Computed values

OH-terminated α-cristobalite SiO₂(101) with 4.9 single Si-OH groups per nm², band of the bend of OH bonded to Hf and Si (one mode per cell) at the reacting site after the step O-HfCl3* + O → O-HfOCl2* + Cl (earlier: HfCl4 binds at O-H and loses Cl as HCl), in-plane cell area of 1.6 nm²
functional: r2SCAN+rVV10
remark: not checked against measurements; the product may have lower forms
surface-normal component of the infrared intensity per cell: 240 km/mol